Q: What does LAK on r²SCAN geometries give for an O atom (bonded to 4 In at 2.11 to 2.52 Å) in In-Ga-O in the amorphous phase (In:Ga at. ratio 2:1) (defect-free, quenched sample 3) (remark: such values missed their lab check; a learned potential made the glass)?
A: The quadrupole coupling C_Q of ¹⁷O is -3.37 MHz.

Task: estimate the LAK on r²SCAN geometries result for an O atom (bonded to 2 Ga and 1 Zn at 1.78 to 2.01 Å) in amorphous Ga-Zn oxide (Ga:Zn = 5:1) (defect-free, quenched sample 4) (remark: such values missed their lab check; a learned potential made the glass).
Answer: quadrupole coupling C_Q of ¹⁷O 4.11 MHz

Q: What does LAK on r²SCAN geometries give for an O atom (bonded to 1 Ga and 3 Zn; 3.29 Å from the defect) at interstitial H (charge +1; as a hydroxyl; nearest metals Zn at 2.5 Å, Zn at 2.5 Å, Zn at 2.5 Å, Zn at 2.8 Å and Zn at 2.8 Å) in Ga-Zn-O in the amorphous phase (Ga:Zn at. ratio 1:2) (remark: such values missed their lab check; a learned potential made the glass; the sign means little, as η is near 1)?
A: The quadrupole coupling C_Q of ¹⁷O is -3.34 MHz.

Task: estimate the r²SCAN result for an O atom (bonded to 1 In and 3 Zn; 1.79 Å from the defect) at an O vacancy (charge +2; the missing O was bonded to 1 In and 3 Zn; nearest metals Zn at 1.6 Å, Zn at 2.2 Å, Zn at 2.2 Å, In at 3.2 Å and In at 3.3 Å) in amorphous In-Zn oxide (In:Zn = 1:2) (remark: such values missed their lab check; a learned potential made the glass; includes a lasting rearrangement of the glass).
Answer: quadrupole coupling C_Q of ¹⁷O -2.79 MHz and field-gradient asymmetry η 0.28

Task: estimate the HSE06 on r²SCAN geometries result for an O atom (bonded to 4 Zn; 2.97 Å from the defect) at an O vacancy holding one H (charge +1; as H on metal; the missing O was bonded to 1 Ga and 3 Zn; nearest metals Zn at 1.7 Å, Zn at 2.1 Å, Zn at 2.2 Å, Ga at 3.0 Å and Zn at 3.4 Å) in amorphous Ga-Zn oxide (Ga:Zn = 1:5) (remark: such values missed their lab check; a learned potential made the glass).
Answer: quadrupole coupling C_Q of ¹⁷O -1.35 MHz

Task: estimate the LAK on r²SCAN geometries result for an O atom (neighbours Zn at 2.06 Å (which has 4 O), In at 2.14 Å (6 O), In at 2.20 Å (5 O), In at 2.22 Å (5 O); 2.68 Å from the defect) at an O vacancy (charge +2; the missing O was bonded to 2 In and 2 Zn; nearest metals Zn at 2.2 Å, In at 2.5 Å, Zn at 2.6 Å, In at 2.7 Å and Zn at 3.6 Å) in amorphous In-Ga-Zn oxide (In:Ga:Zn = 3:1:1) (remark: such values missed their lab check; a learned potential made the glass; the sign means little, as η is near 1).
Answer: quadrupole coupling C_Q of ¹⁷O 1.12 MHz and field-gradient asymmetry η 0.95

Task: estimate the HSE06 on r²SCAN geometries result for an O atom (bonded to 2 In and 1 Ga; to 3 In and 1 Ga without the defect; 3.07 Å from the defect) at an O vacancy (charge +2; the missing O was bonded to 3 In and 1 Ga; nearest metals In at 2.0 Å, In at 2.1 Å, Ga at 2.3 Å, In at 2.5 Å and Ga at 3.3 Å) in amorphous In-Ga oxide (In:Ga = 1:1) (remark: such values missed their lab check; a learned potential made the glass).
Answer: quadrupole coupling C_Q of ¹⁷O 5.37 MHz

Task: estimate the r²SCAN result for an O atom (of a hydroxyl; neighbours Zn at 2.10 Å (which has 4 O), In at 2.15 Å (5 O), In at 2.23 Å (5 O); H at 1.016 and 2.27 Å; 1.02 Å from the defect) at two interstitial H from a split H2 (charge 0; as one H on metal and a hydroxyl; the metals nearest to either H are Zn at 1.8 Å, In at 2.0 Å, Zn at 2.5 Å, In at 2.6 Å and In at 2.6 Å) in amorphous In-Zn oxide (In:Zn = 2:1) (remark: such values missed their lab check; a learned potential made the glass; the sign means little, as η is near 1).
Answer: quadrupole coupling C_Q of ¹⁷O -2.58 MHz and field-gradient asymmetry η 0.87

Q: What does HSE06 on r²SCAN geometries give for an O atom (bonded to 4 In; 2.88 Å from the defect) at an O vacancy holding one H (charge +1; as H on metal; the missing O was bonded to 3 In; nearest metals In at 2.1 Å, In at 2.2 Å, In at 2.2 Å, In at 3.0 Å and In at 3.5 Å) in amorphous In-Ga-Zn-O (In:Ga:Zn = 4:1:1) (remark: such values missed their lab check; a learned potential made the glass)?
A: The quadrupole coupling C_Q of ¹⁷O is 2.12 MHz.

Task: estimate the LAK on r²SCAN geometries result for an O atom (bonded to 1 In, 1 Ga and 1 Zn; 3.42 Å from the defect) at an O vacancy holding one H (charge +1; as H on metal; the missing O was bonded to 1 In and 3 Zn; nearest metals Zn at 1.9 Å, Zn at 2.3 Å, Zn at 2.5 Å, In at 2.8 Å and Zn at 3.8 Å) in amorphous In-Ga-Zn oxide (In:Ga:Zn = 2:1:2) (remark: such values missed their lab check; a learned potential made the glass).
Answer: quadrupole coupling C_Q of ¹⁷O 4.92 MHz

Task: estimate the LAK on r²SCAN geometries result for an O atom (bonded to 1 In and 2 Ga at 1.84 to 2.24 Å) in amorphous In-Ga-Zn-O (In:Ga:Zn = 1:4:1) (defect-free, quenched sample 8) (remark: such values missed their lab check; a learned potential made the glass).
Answer: quadrupole coupling C_Q of ¹⁷O 3.88 MHz

Q: What does LAK on r²SCAN geometries give for an O atom (bonded to 1 In and 2 Ga at 1.87 to 2.09 Å) in amorphous In-Ga-Zn oxide (In:Ga:Zn = 1:3:2) (defect-free, quenched sample 8) (remark: such values missed their lab check; a learned potential made the glass)?
A: The quadrupole coupling C_Q of ¹⁷O is 5.51 MHz.

Task: estimate the HSE06 on r²SCAN geometries result for an O atom (bonded to 1 In, 1 Ga and 1 Zn; 2.73 Å from the defect) at an O vacancy (charge 0; the missing O was bonded to 3 In; nearest metals In at 1.4 Å, In at 2.1 Å, In at 2.2 Å, Ga at 3.1 Å and Zn at 3.3 Å) in amorphous In-Ga-Zn-O (In:Ga:Zn = 2:3:1) (remark: such values missed their lab check; a learned potential made the glass).
Answer: quadrupole coupling C_Q of ¹⁷O 5.62 MHz

Task: estimate the LAK on r²SCAN geometries result for an O atom (bonded to 2 In and 1 Ga; 2.56 Å from the defect) at an O vacancy holding two H (charge 0; as two H on metals; the missing O was bonded to 2 In and 1 Ga; nearest metals Ga at 2.0 Å, In at 2.0 Å, In at 2.2 Å, Ga at 3.2 Å and Ga at 3.4 Å) in amorphous In-Ga-Zn-O (In:Ga:Zn = 3:2:1) (remark: such values missed their lab check; a learned potential made the glass).
Answer: quadrupole coupling C_Q of ¹⁷O 4.22 MHz

Task: estimate the LAK on r²SCAN geometries result for an O atom (bonded to 4 Zn; 3.84 Å from the defect) at interstitial H (charge -1; as a hydroxyl; nearest metals Zn at 2.4 Å, Zn at 2.4 Å, Zn at 2.4 Å, Zn at 2.6 Å and Zn at 2.7 Å) in In-Zn-O in the amorphous phase (In:Zn at. ratio 1:5) (remark: such values missed their lab check; a learned potential made the glass; metals trap two of the electrons, and in HSE06 such forms are almost never as stable as charge +1; includes a lasting rearrangement of the glass).
Answer: quadrupole coupling C_Q of ¹⁷O 2.72 MHz

Q: What does LAK on r²SCAN geometries give for an O atom (of a hydroxyl; neighbours Ga at 2.03 Å (which has 5 O), Ga at 2.04 Å (5 O), Zn at 2.11 Å (4 O); H at 0.975 Å; 0.97 Å from the defect) at an O vacancy holding two H (charge +2; as one H on metal and a hydroxyl; the missing O was bonded to 2 Ga and 1 Zn; nearest metals Zn at 1.7 Å, Ga at 1.8 Å, Ga at 3.1 Å, Ga at 3.3 Å and Ga at 3.3 Å) in Ga-Zn-O in the amorphous phase (Ga:Zn at. ratio 2:1) (remark: such values missed their lab check; a learned potential made the glass; includes a lasting rearrangement of the glass)?
A: The quadrupole coupling C_Q of ¹⁷O is -5.15 MHz and the field-gradient asymmetry η is 0.43.

Task: estimate the LAK on r²SCAN geometries result for an O atom (bonded to 1 In, 1 Ga and 1 Zn; 2.49 Å from the defect) at interstitial H (charge -1; as H on metal; nearest metals Zn at 1.6 Å, Zn at 1.8 Å, Ga at 2.5 Å, Zn at 3.1 Å and In at 3.2 Å) in amorphous In-Ga-Zn-O (In:Ga:Zn = 1:3:6) (remark: such values missed their lab check; a learned potential made the glass; usually not the lowest form at this charge).
Answer: quadrupole coupling C_Q of ¹⁷O 5.50 MHz

Q: What does HSE06 on r²SCAN geometries give for an O atom (bonded to 3 Ga; 3.48 Å from the defect) at an O vacancy (charge 0; the missing O was bonded to 3 Ga; nearest metals Ga at 1.4 Å, Ga at 1.5 Å, Ga at 2.8 Å, Ga at 3.2 Å and Ga at 3.3 Å) in a-Ga2O3 (remark: such values missed their lab check; a learned potential made the glass)?
A: The quadrupole coupling C_Q of ¹⁷O is 4.52 MHz.

Task: estimate the LAK on r²SCAN geometries result for an O atom (bonded to 2 In and 1 Ga; 2.78 Å from the defect) at an O vacancy with one H 2.3 Å away (charge -1; as H on metal; the missing O was bonded to 1 In, 1 Ga and 1 Zn; the metals nearest to the vacant site are Ga at 1.6 Å, In at 1.8 Å, Zn at 2.6 Å, Zn at 2.9 Å and Ga at 3.4 Å) in amorphous In-Ga-Zn-O (In:Ga:Zn = 2:1:1) (remark: such values missed their lab check; a learned potential made the glass; metals trap two of the electrons, and in HSE06 such forms are almost never as stable as charge +1).
Answer: quadrupole coupling C_Q of ¹⁷O 4.04 MHz

Q: What does r²SCAN with semicore states give for an O atom (bonded to 4 Ga at 1.86 to 2.30 Å) in In-Ga-O in the amorphous phase (In:Ga at. ratio 1:5) (defect-free, quenched sample 4) (remark: such values missed their lab check; a learned potential made the glass)?
A: The quadrupole coupling C_Q of ¹⁷O is -3.14 MHz.

Task: estimate the r²SCAN result for an O atom (bonded to 2 Ga and 1 Zn; to 2 Ga and 2 Zn without the defect; 4.00 Å from the defect) at interstitial H (charge -1; as H on metal; nearest metals Zn at 1.6 Å, Zn at 1.7 Å, Ga at 2.8 Å, Ga at 3.3 Å and Zn at 3.4 Å) in Ga-Zn-O in the amorphous phase (Ga:Zn at. ratio 1:1) (remark: such values missed their lab check; a learned potential made the glass; usually not the lowest form at this charge; includes a lasting rearrangement of the glass).
Answer: quadrupole coupling C_Q of ¹⁷O 5.66 MHz and field-gradient asymmetry η 0.42

Task: estimate the r²SCAN result for an O atom (bonded to 2 In and 1 Ga; 3.54 Å from the defect) at interstitial H (charge +1; as a hydroxyl; nearest metals Ga at 2.3 Å, Ga at 2.7 Å, In at 2.7 Å, Ga at 2.8 Å and Ga at 2.9 Å) in In-Ga-O in the amorphous phase (In:Ga at. ratio 1:2) (remark: such values missed their lab check; a learned potential made the glass; includes a lasting rearrangement of the glass).
Answer: quadrupole coupling C_Q of ¹⁷O 5.60 MHz and field-gradient asymmetry η 0.49

Task: estimate the r²SCAN result for an O atom (bonded to 1 In, 1 Ga and 1 Zn; 3.09 Å from the defect) at an O vacancy (charge 0; the missing O was bonded to 2 In and 1 Ga; nearest metals Ga at 1.5 Å, In at 1.7 Å, In at 2.2 Å, Ga at 3.3 Å and Ga at 3.5 Å) in amorphous In-Ga-Zn-O (In:Ga:Zn = 1:1:2) (remark: such values missed their lab check; a learned potential made the glass).
Answer: quadrupole coupling C_Q of ¹⁷O 5.06 MHz and field-gradient asymmetry η 0.33

Task: estimate the r²SCAN result for an O atom (bonded to 4 In; 3.49 Å from the defect) at interstitial H (charge -1; as H on metal; nearest metals In at 1.9 Å, In at 2.8 Å, In at 2.8 Å, In at 3.1 Å and In at 3.5 Å) in a-In2O3 (remark: such values missed their lab check; a learned potential made the glass; usually not the lowest form at this charge).
Answer: quadrupole coupling C_Q of ¹⁷O 2.35 MHz and field-gradient asymmetry η 0.67

Q: What does r²SCAN give for an O atom (bonded to 3 Ga; 3.58 Å from the defect) at an O vacancy (charge +2; the missing O was bonded to 1 In, 1 Ga and 1 Zn; nearest metals Zn at 2.5 Å, In at 2.8 Å, Ga at 2.9 Å, Ga at 3.2 Å and Zn at 3.3 Å) in amorphous In-Ga-Zn-O (In:Ga:Zn = 1:2:1) (remark: such values missed their lab check; a learned potential made the glass)?
A: The quadrupole coupling C_Q of ¹⁷O is 5.09 MHz and the field-gradient asymmetry η is 0.72.

Q: What does r²SCAN give for an O atom (bonded to 1 In and 3 Zn; 2.69 Å from the defect) at an O vacancy (charge +2; the missing O was bonded to 1 In and 3 Zn; nearest metals Zn at 2.3 Å, Zn at 2.3 Å, Zn at 2.5 Å, In at 2.5 Å and Zn at 3.1 Å) in In-Zn-O in the amorphous phase (In:Zn at. ratio 1:3) (remark: such values missed their lab check; a learned potential made the glass; includes a lasting rearrangement of the glass)?
A: The quadrupole coupling C_Q of ¹⁷O is 3.23 MHz and the field-gradient asymmetry η is 0.18.

Task: estimate the r²SCAN with semicore states result for an O atom (bonded to 4 In at 2.10 to 2.49 Å) in amorphous In-Zn oxide (In:Zn = 5:1) (defect-free, quenched sample 6) (remark: such values missed their lab check; a learned potential made the glass).
Answer: quadrupole coupling C_Q of ¹⁷O -3.09 MHz

Task: estimate the LAK on r²SCAN geometries result for an O atom (bonded to 1 In and 3 Zn at 1.91 to 2.06 Å) in amorphous In-Ga-Zn-O (In:Ga:Zn = 5:1:6) (defect-free, quenched sample 5) (remark: such values missed their lab check; a learned potential made the glass).
Answer: quadrupole coupling C_Q of ¹⁷O -2.02 MHz

Task: estimate the LAK on r²SCAN geometries result for an O atom (bonded to 2 In and 1 Ga; 2.82 Å from the defect) at an O vacancy (charge +2; the missing O was bonded to 3 In; nearest metals In at 2.2 Å, In at 2.3 Å, In at 2.4 Å, Ga at 3.6 Å and Ga at 3.8 Å) in amorphous In-Ga oxide (In:Ga = 3:1) (remark: such values missed their lab check; a learned potential made the glass; includes a lasting rearrangement of the glass).
Answer: quadrupole coupling C_Q of ¹⁷O 5.87 MHz

Q: What does r²SCAN give for an O atom (bonded to 1 In, 1 Ga and 1 Zn; 3.40 Å from the defect) at an O vacancy with one H 4.2 Å away (charge -1; as H on metal; the missing O was bonded to 2 In and 1 Zn; the metals nearest to the vacant site are In at 1.6 Å, In at 1.8 Å, Zn at 2.2 Å, Zn at 2.6 Å and In at 3.4 Å) in amorphous InGaZnO4 of low density (5.24 g/cm³) (remark: such values missed their lab check; a learned potential made the glass; metals trap two of the electrons, and in HSE06 such forms are almost never as stable as charge +1)?
A: The quadrupole coupling C_Q of ¹⁷O is -4.34 MHz and the field-gradient asymmetry η is 0.76.

Q: What does LAK on r²SCAN geometries give for an O atom (bonded to 2 In and 2 Zn; 2.95 Å from the defect) at interstitial H (charge +1; as a hydroxyl; nearest metals Zn at 2.4 Å, Zn at 2.5 Å, Zn at 2.5 Å, Zn at 2.7 Å and In at 3.2 Å) in amorphous In-Ga-Zn oxide (In:Ga:Zn = 1:1:4) (remark: such values missed their lab check; a learned potential made the glass)?
A: The quadrupole coupling C_Q of ¹⁷O is 1.92 MHz.